{"formula": "O vacancy with added S near the amorphous Al₂O₃/amorphous InGaZnO₄ interface", "case": "2.4 Å from interface 1 on the amorphous InGaZnO₄ side", "xc": "HSE", "remark": "one site in one model; this method missed its lab check", "A_iso(33S) of the atom with the highest spin population, q = +3 [MHz]": 33.3}